Simulation summary

Crystal  System  Theory  Remark  Local band energy relative to E_F in cation plane 7, with the defect minus without [eV]  Local band energy relative to E_F in cation plane 8, with the defect minus without [eV]
ferroelectric o-phase (Pca21) HfO2 (001) layer between two grounded Ti-terminated TiN (111) contacts  8 cation planes thick, rock-salt TiN strained to fit the film, abrupt single-domain model, polarization counted from cubic fluorite, polarized from bottom to top, with one O moved from the film's outermost layer into the electrode at the top interface, one per 79 Å², neutral cell, planes counted from the interface that the polarization points away from  r2SCAN+rVV10  not checked against measurements; an electrode reconstructed; the defect may be spread over several sites  -0.10  -0.12
ferroelectric o-phase (Pca21) Hf0.5Zr0.5O2 (001) layer between two grounded Ti-terminated TiN (111) contacts  8 cation planes thick, ordered alloy, rock-salt TiN strained to fit the film, abrupt single-domain model, polarization counted from cubic fluorite, polarized from bottom to top, with one added O atom between cation planes 2 and 3 from the bottom, one per 79 Å², neutral cell, planes counted from the interface that the polarization points away from  r2SCAN+rVV10  not checked against measurements; the film became distorted at an interface  0.11  0.02